Computed values

We ran LAK on r2SCAN geometries on a Ga atom (bonded to 4 O; 3.91 Å from the defect) at an O vacancy (charge 0; the missing O was bonded to 2 In and 2 Zn; nearest metals In at 1.8 Å, In at 1.9 Å, Zn at 2.0 Å, Zn at 2.6 Å and Ga at 3.7 Å) in amorphous In-Ga-Zn-O (In:Ga:Zn = 5:1:6) (remark: such values missed their lab check; a learned potential made the glass) and found that its ⁷¹Ga NMR quadrupolar coupling parameter C_Q is -8.9 MHz. We ran r2SCAN molecular dynamics on the recoil ejection of Cl from the surface of rearranged form of amorphous Si3N4 with NH2 and NH, then modified (added HCl: 3.4 per nm²) (kick along the outward normal to the Cl atom, which has no covalent bonds to the surface and lies 1.36 Å below the highest atom, 1.16 nm² cell at 0 K, one trajectory after a recoil of 5.67 eV) (remark: a learned potential made the glass) and found that its instantaneous E_k of Cl in the surface-normal direction at 10.3 fs is 5.47 eV, its instantaneous E_k of Cl in the surface-normal direction at 19.3 fs is 5.15 eV, its instantaneous E_k of Cl in the surface-normal direction at 28.3 fs is 4.81 eV, its instantaneous E_k of Cl in the surface-normal direction at 38.8 fs is 4.42 eV, its instantaneous E_k of Cl in the surface-normal direction at 49.3 fs is 4.07 eV and its instantaneous E_k of Cl in the surface-normal direction at 59.8 fs is 3.77 eV. We ran PBEsol on HSE06 geometries on Ca on Al's site in α-Al2O3 [R-3c] (charge +1, spin 1, about C1 symmetry) and found that its N↑ − N↓ summed over all Al atoms is -0.01 electrons, its N↑ − N↓ summed over all Ca atoms is 0.03 electrons and its N↑ − N↓ summed over all O atoms is 1.98 electrons. We ran binary-encounter-Bethe (BEB) theory on Hartree-Fock orbitals with an ωB97M-V threshold on gaseous TiHF2 (name: difluorohydridotitanium) (remark: not checked against measurements) and found that its total electron-impact ionization cross section Q_ion(10 eV) is 0.0178 Å², its total electron-impact ionization cross section Q_ion(12 eV) is 0.115 Å² and its total electron-impact ionization cross section Q_ion(15 eV) is 0.521 Å². We ran LAK on r2SCAN geometries on a Ga atom (bonded to 4 O at 1.83 to 1.96 Å) in amorphous In-Ga-Zn-O (In:Ga:Zn = 1:2:1) (defect-free, quenched sample 8) (remark: such values missed their lab check; a learned potential made the glass) and found that its ⁷¹Ga NMR quadrupolar coupling parameter C_Q is -15.3 MHz. When the (Si_Zr–O_i) defect complex in baddeleyite (zirconia) (charge -2, at a 3-fold site of O, C1 symmetry, local vibrational mode: the 3rd highest of 3) is calculated with r2SCAN (remark: may lie within the host's longitudinal optical band), the squared amplitude of the normalised mass-weighted eigenvector on one O atom at a distance of 1.67 Å from the defect Si is 0.27, the squared amplitude of the normalised mass-weighted eigenvector on one O atom at a distance of 1.65 Å from the defect Si is 0.25, the fraction of the mode's kinetic energy localized on the defect's Si atom is 0.25, the squared amplitude of the normalised mass-weighted eigenvector on one O atom at a distance of 1.63 Å from the defect Si is 0.07 and the squared amplitude of the normalised mass-weighted eigenvector on one O atom at a distance of 1.68 Å from the defect Si is 0.02. When an O atom (bonded to 2 In, 1 Ga and 1 Zn at 1.87 to 2.23 Å) in amorphous In-Ga-Zn oxide (In:Ga:Zn = 2:3:1) (defect-free, quenched sample 8) is calculated with LAK on r2SCAN geometries (remark: such values missed their lab check; a learned potential made the glass), the oxygen-17 quadrupolar coupling C_Q is 2.76 MHz. When gaseous AlH(vinyl) (name: hydrido(vinyl)aluminium) is calculated with binary-encounter-Bethe (BEB) theory on G0W0 levels//ωB97X-D3(BJ) (remark: not checked against measurements), the total electron-impact ionization cross section Q_ion(50 eV) is 9.30 Å², the total electron-impact ionization cross section Q_ion(70 eV) is 9.35 Å², the total electron-impact ionization cross section Q_ion(100 eV) is 8.71 Å², the total electron-impact ionization cross section Q_ion(200 eV) is 6.51 Å², the total electron-impact ionization cross section Q_ion(500 eV) is 3.65 Å² and the total electron-impact ionization cross section Q_ion(1000 eV) is 2.17 Å². When a Ga atom (bonded to 3 O and 1 H; to 4 O without the defect; 1.43 Å from the defect) at an O vacancy with one H 2.1 Å away (charge -1; as H on metal; the missing O was bonded to 2 Ga and 1 Zn; the metals nearest to the vacant site are Ga at 1.4 Å, Ga at 1.4 Å, Zn at 1.9 Å, Ga at 3.8 Å and In at 3.8 Å) in a-InGaZnO4 (low density, 5.24 g/cc) is calculated with LAK on r2SCAN geometries (remark: such values missed their lab check; a learned potential made the glass; metals trap two of the electrons, and in HSE06 such forms are almost never as stable as charge +1), the ⁷¹Ga NMR quadrupolar coupling parameter C_Q is -12.3 MHz. When V on Ta's site in TaN [P-62m] (the lowest of the inequivalent sites) is calculated with r2SCAN, the V Bader charge is 1.24 e, the magnetic moment on the V atom is 0 μ_B, the relaxation volume ΔV_rel is -3.1 Å³ and the d_min(V-N) is 1.97 Å. We ran LAK on r2SCAN geometries on a Zn atom (neighbours O at 1.96, 1.97, 2.02 and 2.37 Å; H at 1.64 Å; nearest metal In at 2.97 Å; 1.64 Å from the defect) at interstitial H (charge -1; as H on metal; nearest metals Zn at 1.6 Å, In at 1.8 Å, Zn at 2.3 Å, Zn at 3.3 Å and In at 3.4 Å) in amorphous In-Zn oxide (In:Zn = 1:2) (remark: such values missed their lab check; a learned potential made the glass; usually not the lowest form at this charge; the sign means little, as η is near 1) and found that its ⁶⁷Zn quadrupolar coupling constant C_Q is 8.5 MHz and its electric-field-gradient (EFG) asymmetry η is 0.92. When a Co atom (in C5H5Co; bonded to 5 C, and to 3 Rh of the surface) of the adsorbed product of the step Co(C5H5)(CO)* → Co(C5H5)* + CO* (earlier: CoCp(CO)2 dissociates at its bond to CO) on clean Rh(111) surface (coverage 1.01 per nm²) is calculated with r2SCAN on r2SCAN+rVV10 geometries (remark: may be in another magnetic state; the product may have lower forms), the Q_Bader of Co (ground state) is 0.47 e, the Co Bader charge (core-hole state, incl. hole charge) is 0.34 e and the Bader electrons gained by the adsorbate upon core-hole creation (overestimates the charge transfer) is 1.09. When adsorbed Ir(C2H4)2(acac) on the iridium (100) surface (acac: acetylacetonate) is calculated with r2SCAN+rVV10//rev-vdW-DF2 (remark: the same calculation in rev-vdW-DF2 missed its lab check on binding energies), the G_ads (harmonic), 10 Pa, 200 °C is -2.77 eV, the G_ads (harmonic), 10 Pa, 300 °C is -2.44 eV and the G_ads (harmonic), 10 Pa, 400 °C is -2.11 eV. We ran r2SCAN+rVV10 on the band of the antisymmetric C-H stretch of CH3 bonded to N (2 modes per cell) at the reacting site after the step NMe2* → NMe* + CH3* (earlier: NMe2 is adsorbed alone) on bare Ru(0001) (1.0 nm² cell) (remark: such values missed their lab check in r2SCAN+rVV10; the product may have lower forms) and found that its harmonic wavenumber of the lowest mode in the band is 3056 cm⁻¹ and its max. harmonic freq. in the band is 3067 cm⁻¹. We ran r2SCAN on the Ba_C defect in 4H-silicon carbide [#186] (4H polytype, hexagonal (h) C site, charge +2, 2 unpaired electrons) and found that its off-centre shift of barium relative to the lattice site is 0.03 Å. We ran r2SCAN+rVV10//rev-vdW-DF2 on Al(acac)(CH3) adsorbed on Al/Ru-terminated RuAl(110) (acac: acetylacetonate) (remark: the same calculation in rev-vdW-DF2 missed its lab check; the slab's lower magnetic state isn't used) and found that its formation energy relative to Al(s), CH4(g), H2O(g) and H2(g) is 2.22 eV.